Calculated properties

According to PBEsol, O substituting for N in chalcopyrite BeSiN2 (I-42d) (1 in 16) has a calculated maximum gap around the Fermi energy of 3.096 eV and a calculated energy of the lowest unoccupied state relative to the highest occupied state of 0.000 eV.
At the HSE06+D3(BJ) level, an O_i^0 center in ordered Sn0.5Si0.5O2 (No. 65) (cell size N_atoms = 24) shows a calculated maximum gap around the Fermi energy of 4.336 eV and a calculated energy of the lowest unoccupied state relative to the highest occupied state of 4.336 eV.
According to r2SCAN, InGaAlAs3 (Imm2) has a calculated maximum gap around the Fermi energy of 0.960 eV and a calculated energy of the lowest unoccupied state relative to the highest occupied state of 0.960 eV.
At the HSE06@PBE level, a B_Ga center in luzonite-type Al0.25Ga0.75As (sublattice concentration 1/12) shows a calculated maximum gap around the Fermi energy of 1.519 eV and a calculated energy of the lowest unoccupied state relative to the highest occupied state of 1.519 eV. When Al0.25Ga0.75As (alloy, F-43m) is measured, the band gap is 1.81 eV (film, 300 K, direct, reflectivity).
At the HSE03 level, a Br_S center in Ga4TeSe2S (No. 156) (sublattice concentration 1/4) (remark: doubtful) shows a calculated maximum gap around the Fermi energy of 0.657 eV, a net spin magnetic moment per cell of 0.000 μ_B and a highest spin moment of any atom of 0.000 μ_B.
According to HSE06@PBE, an O_i^0 center in LiBSiO4 (No. 82) (cell size N_atoms = 35) has a calculated maximum gap around the Fermi energy of 6.773 eV and a calculated energy of the lowest unoccupied state relative to the highest occupied state of 6.773 eV.
At the HSEsol level, GeSi2N4 (P21/m) shows a calculated maximum gap around the Fermi energy of 5.083 eV and a calculated energy of the lowest unoccupied state relative to the highest occupied state of 5.083 eV.
According to PBE+D3(BJ), a C_P center (site 5 of 6) in In4Ga3P6As (No. 8) (sublattice concentration 1/12) has a calculated maximum gap around the Fermi energy of 0.738 eV and a calculated energy of the lowest unoccupied state relative to the highest occupied state of 0.000 eV.